Simulation summary

Compound	Method	E_v(film) - E_v(substrate) [eV]	E_c(film) - E_c(substrate) [eV]
ZnPtF₆(01-12)/PtF₄(100) interface	r2SCAN+rVV10 with HSE06 band edges	-1.07	-0.10